According to ωB97M-V//ωB97X-D3(BJ), gaseous La(tBu)Cl (name: (tert-butyl)chlorolanthanum) (remark: not checked against measurements) has an electron affinity (adiabatic, anion rearranged) of 0.91 eV. At the B2GP-PLYP-D3(BJ)//ωB97X-D3(BJ) level, gaseous Mg(O2CH)2 (name: bis(formato)magnesium) (remark: not checked against measurements; the ion is at best metastable) shows an AEA of 0.06 eV and an anion VDE of 0.99 eV. According to ωB97M-V//ωB97X-D3(BJ), gaseous SnMe(NH2)3 (name: triamido(methyl)tin) (remark: not checked against measurements; the ion is at best metastable) has an AEA of -0.19 eV and an anion VDE of 1.08 eV. At the B2GP-PLYP-D3(BJ)//ωB97X-D3(BJ) level, gaseous Rh(allyl) (name: (allyl)rhodium) (remark: not checked against measurements; more diffuse functions might bind the anion more) shows an AEA of 0.23 eV and an anion VDE of 0.21 eV.